DFT results

Calculations on Hf0.59Zr0.34Si0.07O2 glass with r2SCAN+rVV10 (remark: a learned potential made the glass) yield a density of 7.728 g/cm³, a Young's modulus of 150.874 GPa, a mean coordination of the cations of 6.305, a mean bond length of 2.096 Å and a formation energy of -3.645 eV/atom.

With a learned potential, we obtain for SiAlOxNy glass (Si:Al = 75:25, O:N = 75:25) a density of 2.589 g/cm³, a number density of 77.520 atoms/nm³ and a mean coordination of the cations of 4.031.

With r2SCAN, we obtain for glassy Al28Cu9Si21Zr42 (remark: a learned potential made the glass) a density of 5.276 g/cm³, a mean coordination of 11.81, a mean bond length of 2.936 Å and a formation energy of -0.467 eV/atom.

With r2SCAN+rVV10, we obtain for amorphous Ti65Zr35 oxide (remark: a learned potential made the glass) a density of 4.53 g/cm³.

Calculations on La0.56Hf0.44O1.72 glass with r2SCAN+rVV10 (remark: a learned potential made the glass) yield a density of 7.498 g/cm³, a Young's modulus of 101.034 GPa, a mean coordination of the cations of 6.528, a mean bond length of 2.333 Å and a formation energy of -3.761 eV/atom.

Calculations on Al0.63Si0.32Ti0.05O1.685 glass with r2SCAN+rVV10 (remark: a learned potential made the glass) yield a density of 2.84 g/cm³.

With r2SCAN+rVV10, we obtain for Ge13S49Se27Te11 glass (remark: a learned potential made the glass) a density of 3.40 g/cm³.

With r2SCAN+rVV10, we obtain for In0.56Sn0.44O1.72 glass (remark: a learned potential made the glass) a density of 6.706 g/cm³, a Young's modulus of 120.242 GPa, a mean coordination of the cations of 5.780, a mean bond length of 2.118 Å and a formation energy of -1.779 eV/atom.

Calculations on Zr0.72Zn0.28O1.72 glass with r2SCAN+rVV10 (remark: a learned potential made the glass) yield a density of 5.51 g/cm³.

With r2SCAN, we obtain for glassy Al20B24Co41Fe15 (remark: a learned potential made the glass) a density of 6.62 g/cm³.

Calculations on AlMgCaSiOxNy glass (Al:Mg:Ca:Si = 47:21:20:12, O:N = 85:15) with r2SCAN+rVV10 (remark: a learned potential made the glass) yield a density of 2.900 g/cm³, a Young's modulus of 113.800 GPa, a mean coordination of the cations of 4.578, a mean bond length of 1.991 Å and a formation energy of -2.853 eV/atom.

With r2SCAN+rVV10, we obtain for Si0.63Ti0.25B0.12O1.94 glass (remark: a learned potential made the glass) a density of 2.407 g/cm³, a Young's modulus of 51.798 GPa, a mean coordination of the cations of 4.010, a mean bond length of 1.659 Å and a formation energy of -2.978 eV/atom.

With r2SCAN, we obtain for glassy Al19Si31Zr50 (remark: a learned potential made the glass) a density of 5.21 g/cm³.

With r2SCAN+rVV10, we obtain for Al0.71Ge0.21Si0.08O1.645 glass (remark: a learned potential made the glass) a density of 3.542 g/cm³, a Young's modulus of 137.664 GPa, a mean coordination of the cations of 4.632, a mean bond length of 1.803 Å and a formation energy of -2.832 eV/atom.

Calculations on As30Ge11Te59 glass with r2SCAN+rVV10 (remark: a learned potential made the glass) yield a density of 5.33 g/cm³.

With r2SCAN, we obtain for glassy B22Co66Ti12 (remark: a learned potential made the glass) a density of 7.67 g/cm³.